Simulation summary

Calculations on the Si-terminated (021) surface of C49-TiSi2 containing one S-on-Ti point defect at a depth of 1.3 Å (axes a < c < b, S shifts off its nominal site) with RPBE on rescaled rev-vdW-DF2 geometries (remark: the same calculation in rev-vdW-DF2 missed its lab check on pure metals; the real surface would probably be partly covered by its own adatoms; metastable, as the impurity lies lower away from the site) yield a substitution energy of S for Ti (S referenced to gas-phase H2S minus H2, Ti to solid Ti) of 2.35 eV.
Calculations on one platinum atom incorporated substitutionally on the tantalum sublattice 0.6 Å beneath the epsilon-TaN(10-11) surface terminated by nitrogen with RPBE on rescaled rev-vdW-DF2 geometries (remark: the same calculation in rev-vdW-DF2 missed its lab check on pure metals) yield a formation energy of substitutional Pt on the Ta site (referenced to the elemental solids) of 1.55 eV.
With BEEF-vdW on rescaled rev-vdW-DF2 geometries, we obtain for H in place of one Cu atom 3.6 Å below the Cu(100) surface (H sits at the side of the vacancy, whose formation is included) (remark: the same calculation in rev-vdW-DF2 missed its lab check on pure metals) a ΔE_sub for H replacing Cu, gas-phase ½ H2 and solid Cu references of 1.40 eV and a seg. energy (ref. like site at depth 5.4 Å, negative favors this site) of 0.03 eV.
With RPBE on r2SCAN geometries, we obtain for Li at an Cu site in a-Cu50Zr50 (mean across local environments, one per site) (remark: not checked against measurements; a learned potential made the glass) an E_sub with μ_Li and μ_Cu set to the bulk elements of 0.96 eV.
Calculations on Ni/Si-terminated NiSi(010) with one Si atom 1.6 Å below the surface replaced by Ir (c > a > b cell setting) with rev-vdW-DF2 (remark: this method missed its lab check on pure metals; a host atom moved far off its site; metastable, as a structure with a displaced host atom lies lower) yield a formation energy of substitutional Ir on the Si site (referenced to the elemental solids) of 0.93 eV and a seg. energy (ref. like site at depth 5.0 Å, negative favors this site) of -1.43 eV.
Calculations on a single Pd-for-Al substitution in the surface plane of IrAl(110) with mixed Al/Ir termination with r2SCAN+rVV10 on rescaled rev-vdW-DF2 geometries (remark: the same calculation in rev-vdW-DF2 missed its lab check on pure metals) yield a formation energy of substitutional Pd on the Al site (referenced to the elemental solids) of 2.45 eV and a seg. energy (ref. like site at depth 4.4 Å, negative favors this site) of -1.01 eV.
With rev-vdW-DF2, we obtain for S substituting for one Ti atom 0.2 Å below the (100) surface of TiN (relaxed S position: off-site) (remark: this method missed its lab check on pure metals; run without spin, though it may be magnetic; metastable, as the impurity lies over 1 eV lower away from the site) a substitution energy of S for Ti (S referenced to gas-phase H2S minus H2, Ti to solid Ti) of 4.75 eV and a seg. energy (ref. like site at depth 4.2 Å, negative favors this site) of -2.87 eV.
Calculations on Ag at an Ta site in a-Ta39Al14N47 (mean across local environments, one per site) with PBEsol on r2SCAN geometries (remark: not checked against measurements; a learned potential made the glass) yield an E_sub with μ_Ag and μ_Ta set to the bulk elements of 2.86 eV.
Calculations on Ta_Mo in Mo(111) (site depth 0.7 Å) with BEEF-vdW on rescaled rev-vdW-DF2 geometries (remark: the same calculation in rev-vdW-DF2 missed its lab check on pure metals) yield a formation energy of substitutional Ta on the Mo site (referenced to the elemental solids) of -0.17 eV and a seg. energy (ref. like site at depth 5.2 Å, negative favors this site) of 0.20 eV.
Calculations on B at an Ti site in a-Ru50Ti50 (mean across local environments, one per site) with RPBE on r2SCAN geometries (remark: not checked against measurements; a learned potential made the glass; only 1 site gave a value) yield an E_sub with μ_B and μ_Ti set to the bulk elements of 1.28 eV.
Calculations on In on Ru's site in amorphous Ru72B28 (mean over sites) with RPBE on r2SCAN geometries (remark: not checked against measurements; a learned potential made the glass) yield an E_sub with μ_In and μ_Ru set to the bulk elements of 0.85 eV.
Calculations on Be at an Cu site in a-Cu50Ta50 (mean across local environments, one per site) with RPBE on r2SCAN geometries (remark: not checked against measurements; a learned potential made the glass; only 2 sites gave a value) yield an E_sub with μ_Be and μ_Cu set to the bulk elements of -0.17 eV.
Calculations on Pt_Ru in Ru(10-11) (site depth 2.3 Å) with BEEF-vdW on rescaled rev-vdW-DF2 geometries (remark: the same calculation in rev-vdW-DF2 missed its lab check on pure metals) yield a formation energy of substitutional Pt on the Ru site (referenced to the elemental solids) of 0.33 eV and a seg. energy (ref. like site at depth 4.4 Å, negative favors this site) of 0.30 eV.
With RPBE on rescaled rev-vdW-DF2 geometries, we obtain for Pd in place of one Ni atom 2.0 Å below the ferromagnetic Ni(111) surface (remark: the same calculation in rev-vdW-DF2 missed its lab check on pure metals) a substitution energy of Pd for Ni relative to solid Pd and ferromagnetic bulk Ni of 0.28 eV and a seg. energy (ref. like site at depth 4.0 Å, negative favors this site) of 0.06 eV.
Calculations on Zr on Ir's site in amorphous Ir45Ta55 (mean over sites) with RPBE on r2SCAN geometries (remark: not checked against measurements; a learned potential made the glass; only 2 sites gave a value) yield an E_sub with μ_Zr and μ_Ir set to the bulk elements of 1.07 eV.
Calculations on Ga substituting for one Si atom at a depth of 0.4 Å in Sc-terminated ScSi(010) (b > a > c) with RPBE on rescaled rev-vdW-DF2 geometries (remark: the same calculation in rev-vdW-DF2 missed its lab check on pure metals; run without spin, though it may be magnetic) yield a Ga-on-Si defect formation energy E_f (chemical potentials: gas-phase GaH3 − 3/2 H2 for Ga, elemental solid for Si) of -1.03 eV and a seg. energy (ref. like site at depth 5.4 Å, negative favors this site) of -0.26 eV.